First-principles data

DFT-r2SCAN predicts that a neutral cerium-site vacancy in tetragonal intermetallic CeNiGa6 (space group P4/mmm, tetragonal) (supercell of 32 atoms) has a density of electronic states g(E) within roughly 0.4 eV on either side of the Fermi level of 0.880 states/eV per atom and a largest local magnetic moment (spin contribution) of 0.560 μB.
DFT-r2SCAN gives a neutral tantalum-site vacancy (next to 2 Ir and 6 Mo) in orthorhombic intermetallic Ta4Mo3Ir (space group Pmmm, orthorhombic) (supercell of 32 atoms) a density of electronic states g(E) within roughly 0.4 eV on either side of the Fermi level of 0.626 states/eV per atom.
SOGGA predicts that rhombohedral intermetallic NiAu4Sn10 (space group R-3m, rhombohedral) has a density of electronic states g(E) within roughly 0.4 eV on either side of the Fermi level of 0.469 states/eV per atom.
BLYP predicts that a silver substitutional on magnesium in trigonal strontium magnesium copper silicide SrMgCu2Si2 (space group P-3m1, trigonal) (site fraction 1/4) has a density of electronic states g(E) within roughly 0.4 eV on either side of the Fermi level of 0.406 states/eV per atom.